DFT results

formula & space group & method & cell volume per atom [Å³/atom] \\
\hline
Mg26NiSe27 & Fm-3m & B3LYP & 21 \\
Ca2TaMoO6 & P2_1/m & r2SCAN+U & 12 \\
Ti2Cr2C3 & R-3m & PBEsol & 10 \\
CoNiSi4 & P4/mmm & LDA & 12 \\